formula	case	method	remark	⁷¹Ga QCC (C_Q) [MHz]
a-InGaZnO (In:Ga:Zn = 3:2:1)	Ga atom (bonded to 5 O; to 4 O without the defect; 2.62 Å from the defect) at interstitial H (charge -1; as a hydroxyl; nearest metals Zn at 2.6 Å, Ga at 2.6 Å, In at 2.8 Å, Ga at 2.9 Å and Zn at 3.3 Å)	HSE06 on r2SCAN geometries	such values missed their lab check; a learned potential made the glass; metals trap two of the electrons, and in HSE06 such forms are almost never as stable as charge +1; includes a lasting rearrangement of the glass	10.3
amorphous gallium-zinc oxide (5:1 Ga:Zn)	Ga atom (bonded to 5 O at 1.84 to 2.02 Å), melt-quench model no. 1, without defects	HSE06 on r2SCAN geometries	such values missed their lab check; a learned potential made the glass	-12.2